First-principles data

Q: What does WC give for a (11-20)-oriented surface of Li-Tl-In compound Li5TlIn in #160 (9.1 Å thick film)?
A: The work function is 3.42 eV.

Q: What does GGA-PBEsol give for a (010)-oriented surface of PdNiGeSi in #26 (18.2 Å thick film)?
A: The work function is 4.38 eV.

Q: What does optB88-vdW give for a (001)-oriented slab of cobalt monophosphide (approximately 11 Å thick)?
A: The work function is 5.27 eV.

Task: estimate the vdW-DF result for the (11-20) surface of LaCo2Ge in R-3m (4.0 Å film).
Answer: work function 2.84 eV

Task: estimate the PBEsol+U result for As on the S site in a sheet of copper tungsten sulfide (25% As substitution) (remark: doubtful).
Answer: work function 5.73 eV

Q: What does HSE give for a (11-20)-oriented slab of antimony arsenide (about 10 Å thick, with tin in place of the outermost antimony) (remark: doubtful: this k-mesh is coarse for a metal)?
A: The work function is 4.69 eV.

Q: What does GGA-PBE give for the (100) surface of GaSb in I-4m2 (8.2 Å film)?
A: The work function is 4.41 eV.
Measurements on GaSb (F-43m) find a work function of 4 eV (single crystal, (100) face, p-type).

Task: estimate the GGA-PBEsol result for a (10-10)-oriented surface of L11 PtCu in #166 (5.4 Å thick film).
Answer: work function 5.19 eV